DFT results

[GGA-PBEsol] zinc-blende boron phosphide, (1 1 0) surface plane, thickness t = 9.6 Å: surface energy = 2.20 J/m2